formula, symmetry, system, theory, remark, result
Mo₃Al, #223, "(210)-oriented surface, outer planes as cut: Mo/Al/Mo/AlMo4 at depths of 0.0/0.6/1.1/1.7 Å", optB88-vdW//rev-vdW-DF2, not checked against measurements, work function 4.16 eV
substitutional copper on an molybdenum site in a-MoN, -, mean of the per-site values, PBEsol on r2SCAN geometries, not checked against measurements; a learned potential made the glass; other atoms move most in some hops; sites were chosen for an easy hop of the host's atom, barrier to hop into a neighbouring Mo vacancy 0.38 eV
PbTe, #225, "(111) coherent twin boundary with a cation twin plane, image separation of 30 Å", TASK on r2SCAN geometries, not checked against measurements; a shift away from the gap comes only from the repetition, calculated band gap narrowing 0.063 eV; valence band edge relative to the perfect crystal's -0.033 eV; conduction band edge relative to the perfect crystal's -0.096 eV
reaction Ni(CH₃N(CH₃)CHCH(CH₃)O)* → Ni* + CH₃N(CH₃)CHCH(CH₃)O* on Ni/Si-terminated NiSi(111), -, -, rev-vdW-DF2, -, Ni-N distance in the transition state (breaking bond) 2.83 Å; magnitude of the transition state's imaginary frequency (rigid slab) 241 cm-1; net Bader charge on the adsorbate in the transition state -1.02 e; zero-point correction to the forward barrier -0.07 eV
"NH₃ adsorbed on the TiSi₂ (131) facet terminated by silicon and titanium (C54 structure, a axis shortest, c axis longest)", -, -, rev-vdW-DF2, this method missed its lab check, adsorption energy (negative if bound) -1.45 eV
α-cristobalite SiO2(101) with 4.9 single silanols per nm², -, "surface O atom (bonded to H, and to C of the adsorbate; accepting an H bond from O, donating an H bond to O; 1.2 Å above the adsorbate-free surface's top heavy atom) beside reacted MeCHO (turned into C2H5O2 (with OH from the slab, on Si)), coverage 0.61 per nm²", r2SCAN ΔSCF on r2SCAN+rVV10 geometries, "its lab check passed, but had no case like this; other products may be lower", "core-level O 1s binding energy (from the vacuum level of the adsorbate-free surface, calibrated to one measured line) 538.55 eV; core-level O 1s binding-energy shift (relative to the substrate's own line) 0.58 eV; initial-state part of the O 1s shift (relative to the substrate's own line) 0.18 eV; final-state (screening) part of the O 1s shift (relative to the substrate's own line) 0.40 eV"
amorphous In-Ga-Zn oxide (In:Ga:Zn = 2:1:1), -, "O atom (bonded to 2 In and 1 Zn; to 2 In, 1 Ga and 1 Zn without the defect; 2.89 Å from the defect) at interstitial H (charge -1; as H on metal; nearest metals Zn at 1.6 Å, In at 2.1 Å, Ga at 2.7 Å, Zn at 2.8 Å and In at 3.2 Å)", r²SCAN, such values missed their lab check; a learned potential made the glass; usually not the lowest form at this charge, quadrupole coupling C_Q of ¹⁷O 2.59 MHz; field-gradient asymmetry η 0.40
the gas-phase ligand exchange Nb(CH3)3Cl2 + Si2H6 → NbH(CH3)3Cl + SiH3SiH2Cl, -, -, r2SCAN-D4//ωB97X-D3(BJ), not checked against measurements, "activation enthalpy at 298 K (from separated reactants, singlet path) 95.2 kJ/mol"
"Ge(110), with one H on each top Ge atom", -, "etch step (*Ge)(*GeH)2GeH + HF(g) → (*Ge)(*GeH)2GeF + H2(g) (HF replacing H), 1.36 nm² cell", HSE06-D3(BJ)//r2SCAN+rVV10, "its k-points omit Γ, so the gap may be too wide", "lowest unoccupied level of the slab (after the step, with any gaseous product gone, relative to vacuum) -2.88 eV"
pristine am-InGaZnO₄ surface, -, "C atom (bonded to 2 H and 2 C; one of 2 alike) of intact adsorbed Ru(EtCp)2, 0.86 nm⁻² coverage", HSE06 ΔSCF on r2SCAN+rVV10 geometries, "its lab check passed, but had no case like this; one small patch, and a learned potential made the glass; a bond of the surface opens", "core-level C 1s binding energy (from the vacuum level of the adsorbate-free surface, calibrated to one measured line) 291.67 eV"
substitutional Zn on the Sn site in freestanding 1T-SnS₂ monolayer, -, -, r2SCAN+rVV10+SOC, the same atoms are lower as another defect; one charge is never the lowest in HSE06 (negative U); an unsure charge correction; such values missed their lab check, transition level above valence band (+2/+1) 0.31 eV; transition level below conduction band (+2/+1) 1.65 eV; transition level relative to the vacuum level (+2/+1) -6.80 eV
gaseous ZnHMe, -, name: hydrido(methyl)zinc, PBE0-D3(BJ)//ωB97X-D3(BJ), not checked against measurements, vertical ionization energy 9.86 eV; adiabatic ionization energy 9.37 eV
Cu(111) (clean surface), -, "surface Cu atom (bonded to 9 Cu, and to Al of the adsorbate; level with the adsorbate-free surface's top heavy atom; one of 2 alike) beside intact adsorbed AlHMe2, 1.14 nm⁻² coverage", RPBE ΔSCF on r2SCAN+rVV10 geometries, "its lab check passed, but had no case like this", "core-level Cu 2p3/2 binding energy (from the Fermi level, calibrated to one measured line) 932.71 eV; core-level Cu 2p3/2 binding-energy shift (relative to the substrate's own line) -0.10 eV"
m-HfO₂, -, "pair made of a substitutional sulfur impurity at the oxygen site and a substitutional carbon impurity at the oxygen site (S(O)–C(O)), charge +4, at a 3-fold site of O, C1 symmetry, local vibrational mode: the highest of 3, mainly a stretch of O-C", RPBE at r2SCAN's lattice, "its lab check passed, but had no case like this", harmonic wavenumber 1290 cm-1
InN, #186, "embedded four-layer slab with cubic stacking on (0001), for the two interfaces together", PBEsol on r2SCAN geometries, not checked against measurements, fault energy 137 mJ/m²
gas-phase reaction SiH3(tBu) → SiH4 + Me2C=CH2, -, -, PBE0-D3(BJ), not checked against measurements, activation enthalpy at 298 K (one step) 344.7 kJ/mol; activation entropy at 298 K and 1 bar (one step) 3 J/(mol K)
YPdZn, #62, "r²SCAN geometry, b < a < c setting", LAK, -, ballistic conductance per area (across the (111) plane) 0.556 ×10¹⁵ S/m²
cyclo[CCHCH(O)CHCHCH]_ads → cyclo[CCCH(O)CHCHCH]_ads + H_ads at the molybdenum (110) surface, -, -, rev-vdW-DF2, not checked against measurements, reaction energy (each species adsorbed separately) -0.09 eV
N in place of one Si atom 4.4 Å below the Si-terminated tetragonal MoSi2(112) surface, -, N relaxes off the site, rev-vdW-DF2, this method missed its lab check on pure metals, "substitution energy (N taken from gaseous NH3 minus 3/2 H2, Si returned to solid Si) 3.81 eV"
Cl on O's site in amorphous In-Ga-Zn oxide (In:Ga:Zn = 10:1:1), -, "mean over sites, Fermi level at the conduction band minimum, against ½Cl2 and ½O2", HSE, "a learned potential made the glass; not checked against measurements; the sites that gave a value needn't be typical; some sites trap no further electrons; some of its traps are shallow in r2SCAN, and may ionise in a larger cell", formation energy (charge -1) 2.99 eV
a-InGaZnO (In:Ga:Zn = 1:4:1), -, "O atom (bonded to 2 Ga and 2 Zn at 1.81 to 2.14 Å), defect-free quenched configuration #1", HSE06 on r2SCAN geometries, such values missed their lab check; a learned potential made the glass, quadrupole coupling C_Q of ¹⁷O 2.24 MHz
pristine α-Al₂O₃(0001), -, "surface Al atom (bonded to 3 O, and to N of the adsorbate; 0.4 Å above the adsorbate-free surface's top heavy atom) beside intact adsorbed SiH2(NEt2)2, 0.73 nm⁻² coverage", r2SCAN ΔSCF on r2SCAN+rVV10 geometries, "its lab check passed, but had no case like this; partly dissociated, with a bond stretched by over 18%", core-level Al 2p3/2 binding-energy shift (relative to the substrate's own line) -0.35 eV; initial-state part of the Al 2p3/2 shift (relative to the substrate's own line) -0.54 eV; final-state (screening) part of the Al 2p3/2 shift (relative to the substrate's own line) 0.19 eV
HCOOH(a) → COOH(a) + H(a) on the Ir(211) facet, -, -, rev-vdW-DF2, this method missed its lab check; the saddle is mainly another motion than the bond's breaking, activation barrier from the adsorbed reactant 0.10 eV; energy of the transition state relative to the gas-phase reactant -1.01 eV
β-Si3N4, P63/m, "C on Si's site next to a vacancy of N, charge 0, spin 1/2, on the N site with 3 Si at a mean 1.73 Å, about Cs symmetry, nucleus: Si with 4 N at 1.72 to 1.78 Å, 2.83 Å from the atom with the most spin, mean of 2 alike", DD-PBE0 on HSE06 geometries, -, net spin on the atom (in its Voronoi cell) 0.012 electrons